According to LDA, orthorhombic VRuPtAu in Pmmm, #47 (remark: doubtful: it includes the strain energy of another functional's geometry) has a ΔE_mix vs. P4/mmm VRuPt2 and P4/mmm VRuAu2 of 54.47 meV atom⁻¹.